AgGa$_3$As$_2$Se$_2$ (P$\bar{4}$m2, #115) / PBEsol / calculated bandgap: 0.00 eV
Mg$_2$Sc$_2$N$_2$SO (I4/mmm, #139) / HSE06 / calculated bandgap: 1.97 eV